| crystal | space group | system | method | remark | result |
|---|---|---|---|---|---|
| inward diffusion of N at the W(110) surface | - | the most weakly bound atom of an adsorbed layer of 10.5 N atoms/nm² (6 per cell), with the others left on the surface, from its most stable site on the surface to that up to 2.15 Å deep | r2SCAN+rVV10 + harmonic transition-state theory on rescaled rev-vdW-DF2 geometries and vibrations | not checked against measurements; the saddle leads to a state with another adatom moved | log10 k (k in s⁻¹) at 200 °C -7.8; log10 k (k in s⁻¹) at 300 °C -4.2; log10 k (k in s⁻¹) at 400 °C -1.7 |
| amorphous oxide with a metal composition of In:Ga:Zn = 2:3:1 | - | Zn atom (bonded to 4 O; 2.50 Å from the defect) at interstitial H (charge -1; as a hydroxyl; nearest metals Zn at 2.4 Å, Zn at 2.5 Å, In at 2.6 Å, Ga at 2.9 Å and Ga at 3.3 Å) | LAK on r2SCAN geometries | such values missed their lab check; a learned potential made the glass; metals trap two of the electrons, and in HSE06 such forms are almost never as stable as charge +1; includes a lasting rearrangement of the glass | electric quadrupole interaction constant C_Q(⁶⁷Zn) -17.4 MHz |
| zinc-blende GaAs | F-43m | B on Ga's site next to a vacancy of Ga, charge 0, spin 3/2, about Cs symmetry, nucleus: B with 4 As at 2.13 to 2.16 Å, part of the defect, 2.13 Å from the atom with the most spin | r2SCAN on HSE06 geometries | the ground state is unsure | ¹¹B quadrupolar coupling constant CQ -0.18 MHz; local spin population from Voronoi analysis 0.013 electrons |
| low quartz (SiO2) | - | F_O–C_Si, net spin moment: 0 μB for charge +1, 1 μB for charge 0, metastable defect configuration for charge 0 | HSE | such values missed their lab check | emission FWHM at 0 K for hole capture in charge state 0 0.92 eV |
| C on Si's site with added F near the interface of SiO2 on the polar faces of 4H-SiC | - | 0.8 Å into the 4H-SiC from interface 1, the Si face, (0001), of 4H-SiC against SiO2 | HSE | one site in one model; shallow levels aren't counted | equilibrium charge state for EF = E_VBM of 4H-SiC 1 e; q(EF = EC), 4H-SiC 0.00 e |
| free monolayer of h-BN | - | one impact of a neutral 25 eV Ne atom, incident along the normal, aimed at a point 0.1 Å from the highest B atom, on a line that passes 0.10 Å from B at the top and 1.38 Å from N at the top, slab at 0 K, at the moment of the greatest force on the projectile | r2SCAN molecular dynamics | one trajectory, not a mean | F_projectile 47.8 eV/Å; distance from the impinging particle to its closest boron neighbor 1.05 Å; projectile depth d below the host's uppermost atom (d < 0 above it) -0.85 Å; Ek(projectile) 4.63 eV |
| lanthanum and vanadium co-doped HfO2, monoclinic P21/c polymorph, 9.38% and 9.38% of cation sites respectively | - | stress-free, Hf26La3V3O64 SQS supercell, one configuration | HSE06 on r2SCAN+rVV10 geometries | not checked against measurements | calculated energy gap (counting any defect levels) 3.3 eV |
| amorphous InZnO_x (In/Zn = 1/5) | - | O atom (bonded to 2 In and 2 Zn at 2.03 to 2.31 Å), defect-free, melt-quenched sample 6 | LAK on r2SCAN geometries | such values missed their lab check; a learned potential made the glass | ¹⁷O C_Q -2.42 MHz |